{"compound": "rhombohedral Ni2NaAtO6", "space_group": "R3", "method": "r²SCAN+U", "electron mass m* in the basal (ab) plane [m_0]": 0.57, "electron m* (∥ c) [m_0]": 0.66}
{"compound": "tetragonal Li2NaCl3", "space_group": "I4/mmm", "method": "r2SCAN", "EFG tensor eigenvalue Vzz for Na [×10²¹ V/m²]": 0.28, "sodium electric field gradient (EFG) asymmetry parameter": 0.00, "absolute value of the nuclear quadrupole coupling constant of sodium [MHz]": 0.713, "position of the highest-frequency peak in the sodium NQR spectrum [MHz]": 0.357, "EFG tensor eigenvalue Vzz for Li [×10²¹ V/m²]": -0.03, "lithium electric field gradient (EFG) asymmetry parameter": 0.00}
{"compound": "orthorhombic ZnY3N", "space_group": "Cmcm", "method": "r2SCAN", "formation energy from the elements [eV per atom]": -0.9}
{"compound": "monoclinic SnNiSbO6", "space_group": "C2/c", "method": "r²SCAN+U", "Sb 5s PDOS per atom integrated over occupied states": 0.7, "band center ε_5s − E_VBM of occupied Sb states [eV]": -8.06, "Sb 5p PDOS per atom integrated over occupied states": 1.0, "band center ε_5p − E_VBM of occupied Sb states [eV]": -4.56, "O 2p PDOS per atom integrated over occupied states": 5.0, "band center ε_2p − E_VBM of occupied O states [eV]": -2.65}
{"compound": "TiV2Pt", "space_group": "P42/mmc", "method": "r2SCAN", "imaginary dielectric function ε2 (interband only) at 3 eV": 14, "imaginary dielectric function ε2 (interband only) at 5 eV": 9.8}
{"compound": "Mg2RhIn3", "space_group": "P63/mmc", "method": "r2SCAN", "λ_dip (reflectance) [nm]": 650, "reflectance at the local minimum of the reflection spectrum [%]": 59}
{"compound": "β-Mn-type Co2Mo3N", "method": "r2SCAN", "average Bader charge of Mo [e]": 0.73, "average Bader charge of Co [e]": -0.31, "average Bader charge of N [e]": -1.55}
{"compound": "orthorhombic RuFe2Si", "space_group": "Pmmm", "method": "r2SCAN", "mean atomic volume [Å³ per atom]": 12}